{"formula": "pristine Ru(0001)", "case": "HfCl4 adsorbed on a full inhibitor layer of iodoethane (bound by EtI → C2H4* + I* + ½ H2; 2.5 per nm²), 1.57 nm² cell", "xc": "r2SCAN+rVV10", "remark": "not checked against measurements; the inhibitors move aside, over an unknown barrier", "adsorption energy of the intact molecule, negative when bound [eV]": -0.58}
{"formula": "amorphous Al2O3 with 7.2 OH/nm²", "case": "tetrakis(dimethylamido)molybdenum adsorbed on a full inhibitor layer of acetylacetone (enol) (bound by Hacac + OH* → C5H7O2* + H2O; 3.6 per nm²), 1.11 nm² cell", "xc": "HSE06-D3(BJ)//r2SCAN+rVV10", "remark": "not checked against measurements; one patch of a glass that a learned potential made; the slab has a lower form", "adsorption energy of the intact molecule, negative when bound [eV]": -0.69}
{"formula": "amorphous HfO2 with 6.7 OH/nm²", "case": "dimethylbis(methylcyclopentadienyl)hafnium adsorbed on a full inhibitor layer of bis(dimethylamino)dimethylsilane (bound by SiMe2(NMe2)2 + H* → SiC4H12N* + C2H7N; 1.7 per nm²), 1.19 nm² cell", "xc": "HSE06-D3(BJ)//r2SCAN+rVV10", "remark": "not checked against measurements; crowded by its periodic images; one patch of a glass that a learned potential made", "adsorption energy of the intact molecule, negative when bound [eV]": -0.82}
{"formula": "amorphous SiO2 with 4.1 OH/nm²", "case": "Hf(NO3)4 adsorbed on a full inhibitor layer of (dimethylamino)trimethylsilane (bound by SiMe3(NMe2) + H* → SiC3H9* + C2H7N; 2.8 per nm²), 1.45 nm² cell", "xc": "optB88-vdW//r2SCAN+rVV10", "remark": "not checked against measurements; one patch of a glass that a learned potential made; the slab has a lower form", "adsorption energy of the intact molecule, negative when bound [eV]": -0.93}
{"formula": "pristine W(110)", "case": "HfI4 adsorbed on a full inhibitor layer of pyridine (bound by pyridine → C5H4N* + ½ H2; 4.7 per nm²), 1.48 nm² cell", "xc": "r2SCAN+rVV10", "remark": "not checked against measurements", "adsorption energy of the intact molecule, negative when bound [eV]": -0.49}
{"formula": "amorphous Si3N4 with surface densities of 4.3 NH2 and 4.3 NH per nm²", "case": "tris(dimethylamino)silane adsorbed, 1.16 nm² cell", "xc": "rev-vdW-DF2//r2SCAN+rVV10", "remark": "not checked against measurements; one patch of a glass that a learned potential made; the reference surface relaxed to a lower form; the slab has a lower form", "adsorption energy of the intact molecule, negative when bound [eV]": -0.71}
{"formula": "amorphous InGaZnO4 with 6.9 OH/nm²", "case": "MoO2Cl2 adsorbed on a full inhibitor layer of aniline (bound by aniline + OH* → C6H6N* + H2O; 4.3 per nm²), less one molecule per cell,, 1.16 nm² cell", "xc": "HSE06-D3(BJ)//r2SCAN+rVV10", "remark": "not checked against measurements; one patch of a glass that a learned potential made; the slab has a lower form", "adsorption energy of the intact molecule, negative when bound [eV]": -1.22}
{"formula": "bare TiN(100) surface", "case": "tricarbonyl(2,3-dimethylbutadiene)ruthenium adsorbed on a full inhibitor layer of butanethiol (bound by BuSH → C4H9S* + ½ H2; 5.6 per nm²), less one molecule per cell,, 1.78 nm² cell", "xc": "r2SCAN+rVV10", "remark": "not checked against measurements; its electronic state is in doubt; the reference layer relaxed to a lower form", "adsorption energy of the intact molecule, negative when bound [eV]": -0.49}
{"formula": "pristine Mo(110)", "case": "bis(ethylbenzene)molybdenum adsorbed on a full inhibitor layer of ethanol (bound by EtOH → C2H5O* + ½ H2; 5.9 per nm²), 1.54 nm² cell", "xc": "rev-vdW-DF2//r2SCAN+rVV10", "remark": "not checked against measurements", "adsorption energy of the intact molecule, negative when bound [eV]": -0.43}
{"formula": "amorphous TiO2 with 4.1 OH per nm²", "case": "H2 adsorbed on a full inhibitor layer of trimethoxy(propyl)silane (bound by Si(nPr)(OMe)3 + H* → SiC5H13O2* + CH4O; 2.0 per nm²), 1.46 nm² cell", "xc": "ωB97M-V//r2SCAN+rVV10", "remark": "r2SCAN+rVV10 missed its lab check on layers' densities and losses; one patch of a glass that a learned potential made", "adsorption energy of the intact molecule, negative when bound [eV]": -0.14}
{"formula": "amorphous WO3 with 4.1 OH per nm² (a model of tungsten's native oxide)", "case": "tetrakis(dimethylamido)hafnium adsorbed on a full inhibitor layer of bis(dimethylamino)dimethylsilane (bound by SiMe2(NMe2)2 + 2 H* → SiC4H13N* + C2H7N; 2.0 per nm²), 1.46 nm² cell", "xc": "r2SCAN+rVV10", "remark": "not checked against measurements; one patch of a glass that a learned potential made; other bonds change too", "adsorption energy of the intact molecule, negative when bound [eV]": -0.74}
{"formula": "pristine Cu(111)", "case": "HfCl4 adsorbed, 0.88 nm² cell", "xc": "optB88-vdW//r2SCAN+rVV10", "remark": "not checked against measurements", "adsorption energy of the intact molecule, negative when bound [eV]": -0.78}
{"formula": "pristine Co(0001)", "case": "butanal adsorbed, 0.84 nm² cell", "xc": "rev-vdW-DF2//r2SCAN+rVV10", "remark": "this method missed its lab check on desorption", "adsorption energy of the intact molecule, negative when bound [eV]": -1.03}
{"formula": "hydroxylated m-ZrO2(-111), bridging OH coverage 4.5 nm⁻²", "case": "MoO2Cl2 adsorbed on a full inhibitor layer of acetylacetone (enol) (bound by Hacac + OH* → C5H7O2* + H2O; 3.0 per nm²), less one molecule per cell,, 1.33 nm² cell", "xc": "optB88-vdW//r2SCAN+rVV10", "remark": "not checked against measurements; the reference layer relaxed to a lower form", "adsorption energy of the intact molecule, negative when bound [eV]": -1.37}